DFT results

Crystal	Space group	System	Theory	Remark	Result
cuprite (Cu2O)	-	Cl_{O}, total spin moment of 1 μB in the 0 charge state and 0 μB in the -1 charge state, with a metastable structure in the -1 charge state	DFT-r2SCAN	it has rearranged away from the named sites; one charge is never the lowest (negative U); this method missed its lab check	charge-state transition level (0/-1) referenced to the VBM 0.65 eV; charge-state transition level (0/-1) under the CBM 0.14 eV
rutile-type TiO2 with 1 Pb on the Ti sublattice and 2 F on the O sublattice per 16-formula-unit cell	-	stress-free C2 cell, most stable atomic arrangement found, axes from the ideal rutile unit cell (a ≤ b)	DFT (LDA)	the same calculation in PBEsol on the r2SCAN+rVV10 structure missed its lab check; the rutile cell can't hold a distortion that may lower it; the gap is narrow, which makes responses unsure	optical dielectric constant along the a axis 7.37; b-axis optical permittivity 7.37; c-axis electronic dielectric constant 8.62
zinc-blende GaAs	F-43m	Rh on Ga's site, in its lowest form at each charge	DFT-HSE06	the spin is unsure	(0/-1) charge transition level above the VBM at -1.5% hydrostatic volume change 0.658 eV; (0/-1) charge transition level above the VBM at +1.5% hydrostatic volume change 0.628 eV; ε(0/-1) − E_VBM at -2% (001) biaxial strain, lowest-energy orientation 0.657 eV; ε(0/-1) − E_VBM at +2% (001) biaxial strain, lowest-energy orientation 0.607 eV; CTL (0/-1) from the valence band edge at -1% strain, [110] uniaxial loading, most favourable orientation 0.628 eV; CTL (0/-1) from the valence band edge at +1% strain, [110] uniaxial loading, most favourable orientation 0.635 eV
Si(100)-(2×1), with one H on each dimer atom	-	reaction Si-H* + Cu(dmap)2 → Si-Cu(dmap)* + Hdmap (ligand exchange on a hydrogen-ended surface; dmap = 1-dimethylamino-2-propoxo), 1.18 nm² cell	HSE06-D3(BJ)//r2SCAN+rVV10 with a ωB97M-V cluster correction	not checked against measurements; a lower path may exist; the saddle may be that of another motion	energetic span of the reaction path, desorption included (largest rise from any state to a later one) 1.29 eV